Calculated properties

crystal, space group, case, theory, remark, result
TaN, "P-6m2, No. 187", "Cu(N) defect, chemical-potential range limited by precipitation of the pure elements or by vacancies forming spontaneously, without other compounds as competing phases", optB86b-vdW on r2SCAN geometries, not checked against measurements; may not be converged with the cell's size, "solution energy of Cu under Ta-rich conditions, relative to bulk Cu 6.07 eV; solution energy of Cu under N-rich conditions, relative to bulk Cu 8.74 eV"
InGaZnO4, P2/m, "vacancy of O, Ga and Zn ordered in rows, charge 0, on the O site with 2 Ga at 1.88 to 2.15 Å and 2 Zn at 1.97 Å, atom: Ga with 4 O at 1.95 to 2.19 Å, 1.6 Å from the defect", r2SCAN meta-GGA, the vacancy's electrons may be shared out unevenly, net Bader charge on Ga in the ground state 1.30 e; Bader charge difference Δq of Ga (defective minus pristine crystal) -0.63 e
Si, Fd-3m, "Bi on Si's site at the extrinsic stacking fault on (111), charge +1, relative to its site in the bulk", PBEsol on rescaled r2SCAN geometries (VASP), not checked against measurements, segregation energy in a cubic-stacked layer 1.2 Å from the fault centre 0.009 eV; E_site at d = 2.0 Å from the fault center (hexagonal layer) -0.068 eV
O2 as a molecular interstitial in an amorphous oxide with cation composition Ga:Zn = 1:5, -, "at a site beside a void where it rests at charge 0 as a triplet O2 molecule, with O bonded to Zn at 2.44 Å, and O bonded to Zn at 2.40 Å, Fermi level at the conduction band minimum, against O2 gas", r2SCAN meta-GGA, "a learned potential made the glass; not checked against measurements, and a related check on crystals missed; without dispersion; one site in one model", "defect formation energy, q = 0 0.67 eV; defect formation energy, q = -1 -0.01 eV; defect formation energy, q = -2 -0.64 eV"
amorphous In-Ga-Zn oxide (In:Ga:Zn = 1:2:1), -, "Zn atom (bonded to 4 O; 3.69 Å from the defect) at interstitial H (charge -1; as H on metal; nearest metals Ga at 1.7 Å, In at 2.1 Å, In at 2.4 Å, Zn at 2.8 Å and In at 3.0 Å)", LAK on r2SCAN geometries, such values missed their lab check; a learned potential made the glass; usually not the lowest form at this charge; includes a lasting rearrangement of the glass, zinc-67 quadrupolar coupling C_Q -21.3 MHz
amorphous In-Ga-O with In:Ga = 1:1, -, "Ga atom (neighbours O at 1.85, 1.91, 1.93, 1.95 and 1.96 Å; nearest metal Ga at 2.94 Å; 2.54 Å from the defect) at interstitial H (charge +1; as a hydroxyl; nearest metals Ga at 2.5 Å, Ga at 2.6 Å, In at 2.7 Å, In at 3.0 Å and In at 3.0 Å)", r2SCAN meta-GGA, such values missed their lab check; a learned potential made the glass, ⁷¹Ga C_Q 7.1 MHz; electric field gradient asymmetry parameter 0.88
amorphous In-Zn oxide (In:Zn = 1:1), -, "In atom (bonded to 5 O; to 6 O without the defect; 2.61 Å from the defect) at an O vacancy (charge 0; the missing O was bonded to 2 In and 3 Zn; nearest metals Zn at 1.7 Å, In at 2.0 Å, Zn at 2.2 Å, Zn at 2.6 Å and In at 2.6 Å)", r2SCAN meta-GGA, "such values missed their lab check, which had only other elements; a learned potential made the glass", ¹¹⁵In quadrupole coupling C_Q (eQV_zz/h) 147 MHz; electric field gradient asymmetry parameter 0.39
"bare germanium (001) wafer surface, 2×1 reconstructed", -, "reaction SiCl2(g) → SiCl2* (addition to dangling bonds; the Si atom bridges the two sites) at neighbouring atoms of two dimers in one row (bare Ge and bare Ge), surface supercell of 2.56 nm²", r2SCAN+rVV10, not checked against measurements, ΔE_rxn from the separated reactants to the product -2.25 eV
N on O's site in amorphous In-Ga-Zn oxide (In:Ga:Zn = 1:3:2), -, "at an O site originally bonded to Ga at 1.84 Å, Zn at 1.88 Å, In at 2.22 Å", HSE06 (relaxed in HSE06), "a learned potential made the glass; not checked against measurements, and a related check on crystals missed; the RPA puts such levels lower in energy; one site in one model", (+1/-1) level's depth below the conduction band minimum 1.60 eV
surface reaction SiH4(ads) + Br(ads) → SiH3(ads) + HBr(ads) on Si-terminated TiSi(210) (lattice parameters b < c < a), -, -, optB88-vdW//rev-vdW-DF2, "the same calculation in rev-vdW-DF2 missed its lab check; only an estimate, as no saddle converged", activation energy relative to the separately adsorbed reactants 1.51 eV
aqueous cleavage of the Si-Si bond of SiH3-SiH3 (a cluster model of silicon) by HF with HCl, -, "extra explicit H2O: 3, etchant: 1 mol/L, preassociated, pathway: direct, no adduct", ωB97M-V/SMD//B3LYP-D4, this method missed its lab check; the change with temperature is unreliable, Gibbs free energy of activation ΔG‡ at 80 °C for the greatest climb from the reactants or any previously reached minimum 121.6 kJ mol⁻¹; base-10 logarithm of the per-bond Eyring rate in s⁻¹ at 80 °C and a pre-associated etchant concentration of 1 mol L⁻¹ -5.1
gas-phase dissociative ionization e⁻ + BCl(NEt2) → B(NEt2)⁺ + Cl + 2 e⁻, -, -, ωB97M-V//ωB97X-D3(BJ), not checked against measurements, thermodynamic threshold energy at 0 K 11.67 eV
"Gd-doped m-HfO2 (P21/c), 6.25 cat% Gd, with 1.56% compensating O vacancies", -, "polar-phase (111) in-plane lattice, ε∥ = +3%, this phase in its lowest-energy epitaxial orientation, single quasirandom Hf30Gd2O63 supercell", DFT-LDA, not checked against measurements, "min(apc, bpc, cpc) 4.945 Å; second-longest pseudocubic lattice parameter 5.101 Å; largest pseudocubic lattice parameter 5.292 Å"
the aqueous cleavage of the Si-N bond of Si(NH2)2F-NH2 (a cluster model of silicon nitride) by water, -, "3 further explicit waters, in pure water, associative path", DLPNO-CCSD(T)/CBS//B3LYP-D4 plus ωB97M-V/SMD solvation, this method missed its lab check, "G_rel of the reactant complex (RC) at 25 °C, with the infinitely separated reactants set to zero 19.7 kJ mol⁻¹; G(TS1) − G(separated reactants) for Si–O formation at 25 °C 48.3 kJ mol⁻¹; ΔG(INT1, adduct) at 25 °C relative to separated reactants 47.2 kJ mol⁻¹; relative Gibbs energy of TS2 (3 H transfers, 25 °C, separated reactants = 0) 76.4 kJ mol⁻¹; G_rel of intermediate 2 (adduct, 25 °C, reference: reactants at infinite separation) -24.9 kJ mol⁻¹; TS3 free energy vs. free reactants (Si-N bond rupture, 25 °C) 2.0 kJ mol⁻¹"
clean Ru(0001), -, "bis(ethylcyclopentadienyl)ruthenium adsorbed on a full inhibitor layer of methoxytrimethylsilane (bound by SiMe3(OMe) → SiC4H11O* + ½ H2; 2.5 per nm²), at a gas pressure of 10 Pa, in a 1.57 nm² simulation cell", transition-state theory on optB88-vdW//r2SCAN+rVV10, not checked against measurements; with estimated vibrations, "log₁₀ of the equilibrium fractional surface coverage of the undissociated molecule at 250 °C, reactions excluded -7.0"
tetragonal ZrO2, -, Sn(Zr) defect, DD-RSH-CAM, -, (0/-2) level relative to the valence band maximum 5.06 eV; (0/-2) level's depth below the conduction band minimum 1.61 eV
a-HfO2/a-InGaZnO4 stack, -, O atom (bonded to 1 In at 2.14 Å and 3 Hf at 2.21 to 2.40 Å; 1.5 Å into the amorphous HfO2 from the interface) in a stack, PBEsol ΔSCF on HSE06 geometries, atoms' shifts narrowly missed their lab check; one small model of the interface; the band offset between the layers probably has the wrong sign, "core-level shift (CLS) of O 1s from its mean binding energy at interior sites of the amorphous InGaZnO4 -0.02 eV; O 1s BE shift due to initial-state effects, relative to the average BE inside the a-InGaZnO4 layer -0.02 eV; screening contribution to the O 1s binding energy shift relative to the average in the amorphous InGaZnO4 interior 0.00 eV"
dissociative ionization of gaseous SbO2Br into SbO2 + Br⁺ + 2 e⁻ by electron impact, -, -, PBE0-D3(BJ)//ωB97X-D3(BJ), not checked against measurements, thermodynamic threshold energy at 0 K 13.77 eV
isolated neutral He–Pb diatomic system, -, "lowest-lying state found, measured from the free-atom dissociation limit", scalar-relativistic MP2, not checked against measurements, interaction potential at an internuclear distance of 0.1 Å 9939.5 eV; interaction potential at an internuclear distance of 0.125 Å 6761.2 eV; interaction potential at an internuclear distance of 0.15 Å 4804.3 eV; interaction potential at an internuclear distance of 0.2 Å 2674.9 eV; interaction potential at an internuclear distance of 0.25 Å 1658.4 eV; interaction potential at an internuclear distance of 0.3 Å 1103.9 eV
the gas-phase reaction SiCl3(CH2CH2CH3) + Si(O)(OSiH3)3 → SiCl3(CHCH2CH3) + Si(OH)(OSiH3)3, -, "second reactant: a molecular model of a non-bridging oxygen, which is an Si-O radical; surface modeled: silica", ωB97M-V//ωB97X-D3(BJ), -, Eckart tunneling coefficient of the highest-lying transition state at 100 °C 1; Eckart tunneling coefficient of the highest-lying transition state at 200 °C 1; Eckart tunneling coefficient of the highest-lying transition state at 300 °C 1; Eckart tunneling coefficient of the highest-lying transition state at 400 °C 1
"cyclo[CH2CH2CH2CH2CH](ads) on NiSi2(111), Si-terminated", -, -, optB88-vdW//rev-vdW-DF2, the same calculation in rev-vdW-DF2 missed its lab check, reaction energy of formation from gaseous CH4 and gaseous H2 2.86 eV
hydrogen-free a-SiOC containing 9 at.% carbon (Si42C10O64 cell), -, "one CH4 molecule, lowest-energy interstitial site of one cell, centre 3.49 Å from the nearest pristine host atom, shortest contact with the host H···O 2.76 Å, static configuration", r2SCAN+rVV10, the glass is a bond-switching model, 7th highest harmonic frequency from the guest-only partial Hessian 1320 cm-1; 8th highest harmonic frequency from the guest-only partial Hessian 1310 cm-1; 9th highest harmonic frequency from the guest-only partial Hessian 1310 cm-1; 10th highest harmonic frequency from the guest-only partial Hessian 180 cm-1; 11th highest harmonic frequency from the guest-only partial Hessian 110 cm-1; 12th highest harmonic frequency from the guest-only partial Hessian 90 cm-1
isolated neutral Al–Ag diatomic system, -, "lowest electronic state obtained, classical binary collision, repulsive part of the potential only, silver on aluminum at rest, incident energy in the lab frame", scalar-relativistic r2SCAN, not checked against measurements, stopping cross section due to elastic nuclear collisions at 500 eV 584 eV Å²; stopping cross section due to elastic nuclear collisions at 1499 eV 1080 eV Å²; stopping cross section due to elastic nuclear collisions at 4998 eV 1790 eV Å²; stopping cross section due to elastic nuclear collisions at 14994 eV 2570 eV Å²
an isolated pair of neutral In and Ba atoms, -, lowest electronic state found, scalar-relativistic r2SCAN, -, relative energy E_rel of the second-lowest vs. the lowest electronic configuration found at 1.8 Å 0.59 eV; relative energy E_rel of the second-lowest vs. the lowest electronic configuration found at 2 Å 0.38 eV; relative energy E_rel of the second-lowest vs. the lowest electronic configuration found at 2.2 Å 0.13 eV; relative energy E_rel of the second-lowest vs. the lowest electronic configuration found at 2.4 Å 0.21 eV; relative energy E_rel of the second-lowest vs. the lowest electronic configuration found at 2.6 Å 0.56 eV; relative energy E_rel of the second-lowest vs. the lowest electronic configuration found at 2.8 Å 0.86 eV
gas-phase dissociative electron attachment e⁻ + BMe2(OEt) → BMe(OEt) + CH3⁻, -, -, ωB97M-V//ωB97X-D3(BJ), not checked against measurements, thermodynamic threshold energy at 0 K 4.39 eV
AlN(10-10) surface with one NH2 bonded to each topmost Al atom and one H to each topmost N atom, -, "reaction N-H* + GaMe3 → N-GaMe2* + CH4 (first ligand exchange), simulation cell of area 0.93 nm²", r2SCAN+rVV10, charges from the smooth valence density, AIM charge of the reacting Ga atom in the transition structure 1.41 e; AIM charge of the reacting C atom in the transition structure -0.43 e
antipolar orthorhombic Hf0.5Zr0.5O2 (Pbca) with 6.25% of the cations replaced by Sc and 3.12% of the anions by F, -, "fully relaxed, single Hf15Zr15Sc2O62F2 SQS", DFT-LDA, not checked against measurements, calculated bandgap (counting any defect levels) 3.98 eV
one He atom on free-standing monolayer h-BN with a triangular nine-atom hole (six B and three N) whose 9 rim atoms each carry one H, -, at the equilibrium physisorption geometry, HSE06-D3(BJ) on r2SCAN+rVV10 geometries, -, calculated band gap at Γ for a periodic sheet of 96 atoms 5.25 eV
gaseous CrF, -, name: chromium monofluoride, ωB97X-D3(BJ), -, distance between Cr and F 1.800 Å
rutile MgF2, P42/mnm, interstitial P, DD-RSH-CAM, a lower state may be missing; this method missed its lab check on levels, "ZPL (h⁺ capture at q = +2) 7.55 eV; relaxation energy for hole capture in charge state +2 3.59 eV; ⟨ħω⟩ (h⁺ capture, initial q = +2) 50 meV; lower limit on the Huang–Rhys factor for hole capture by a center of charge +2 72.0; classical hole capture barrier (q = +2) 1.09 eV; luminescence peak if a centre of charge +2 captures a hole radiatively 3.96 eV"
amorphous Ga-Zn-O with Ga:Zn = 1:1, -, "O atom (bonded to 3 Ga; 3.05 Å from the defect) at an O vacancy holding one H (charge -1; as H on metal; the missing O was bonded to 2 Ga and 1 Zn; nearest metals Ga at 1.9 Å, Zn at 1.9 Å, Ga at 2.4 Å, Zn at 3.2 Å and Ga at 3.3 Å)", HSE06 on r2SCAN geometries, "such values missed their lab check; a learned potential made the glass; metals trap two of the electrons, and in HSE06 such forms are almost never as stable as charge +1", ¹⁷O quadrupole coupling constant (C_Q) 6.41 MHz
gas-phase reaction Zn(NCO)2 → Zn(NCO) + NCO, -, -, a collision-limit estimate on ωB97M(2)//PBE0-D3(BJ), not checked against measurements, upper bound on log10(k∞/s⁻¹) at 200 °C -29.1; upper bound on log10(k∞/s⁻¹) at 300 °C -20.8; upper bound on log10(k∞/s⁻¹) at 400 °C -14.9